Calculated properties

Within r2SCAN shifted to the HSE06 gap, RaLuSi4N7 (P63mc) is found to have an energy at which direct absorption first reaches 1 per micrometre of 4.89 eV, a calculated optical absorption onset relative to Eg of 0.58 eV, an energy at which direct absorption first reaches 10 per micrometre of 5.45 eV, an absorption coefficient at 589 nm from direct transitions of 0.00 per μm and a maximum theoretical PV efficiency for a 0.5-micrometer-thick absorber (direct absorption only) of 0.0 %. C6H2Cl3OTl (C2/c) was studied in r2SCAN+rVV10 shifted to the HSE06 gap, where its energy at which direct absorption first reaches 1 per micrometre equals 3.47 eV, its calculated optical absorption onset relative to Eg equals 0.11 eV, its energy at which direct absorption first reaches 10 per micrometre equals 4.10 eV, its absorption coefficient at 589 nm from direct transitions equals 0.00 per μm and its maximum theoretical PV efficiency for a 0.5-micrometer-thick absorber (direct absorption only) equals 1.4 %.